Calculations on C2CrV [R-3m, #166] with r²SCAN (remark: With all its spins parallel, the crystal lies 13 meV per spin above this order in r2SCAN, which is far more than in the model. So its spins don't follow the model, and none of these values can be relied on) yield a mean local plus induced spin moment per Cr atom of 1.94 μ_B.

Calculations on MnO4S [F-43m, #216] with r2SCAN+U yield a mean local plus induced spin moment per Mn atom of 5 μ_B.

With r²SCAN, we obtain for CdCl9Cr2K3 [P-3m1, #164] a mean local plus induced spin moment per Cr atom of 3.99 μ_B.

With r²SCAN, we obtain for AlV2O4 [I41/amd] a mean local plus induced spin moment per V atom of 2.3 μ_B.

With r²SCAN, we obtain for BaIrMnO6 [P312, #149] a mean local plus induced spin moment per Mn atom of 2.71 μ_B and a mean local plus induced spin moment per Ir atom of 2.68 μ_B.

With r2SCAN+U, we obtain for F5NiY [C2/c, #15] a mean local plus induced spin moment per Ni atom of 2 μ_B.

With r²SCAN, we obtain for CuIr2Ni [C2/m, #12] a mean local plus induced spin moment per Ni atom of 0.77 μ_B and a mean local plus induced spin moment per Ir atom of 0.33 μ_B.

Calculations on double perovskite NiO6Sr2U with r2SCAN+U yield a mean local plus induced spin moment per Ni atom of 2 μ_B.

Calculations on GdRhTe [F-43m] with r²SCAN yield a mean local plus induced spin moment per Gd atom of 7 μ_B.

Calculations on C22H28MnN6O10S2 [P-1, #2] with r2SCAN+rVV10 yield a mean local plus induced spin moment per Mn atom of 5 μ_B.

With r2SCAN+U, we obtain for EuMgO6SrW [F-43m, #216] a mean local plus induced spin moment per Eu atom of 6.99 μ_B.

With r²SCAN, we obtain for Na6OsO6 [R-3] a mean local plus induced spin moment per Os atom of 2 μ_B.

Calculations on CrTa2O5N [Pmn21] with r2SCAN+U yield a mean local plus induced spin moment per Cr atom of 3 μ_B.

With r²SCAN, we obtain for O3RuSr [Cmcm, #63] a mean local plus induced spin moment per Ru atom of 1.73 μ_B.

With r²SCAN, we obtain for Zr2Co2Ga [Immm] a mean local plus induced spin moment per Co atom of 0.78 μ_B.

Calculations on ClMnS2Sb [Pnma, #62] with r²SCAN yield a mean local plus induced spin moment per Mn atom of 4.94 μ_B.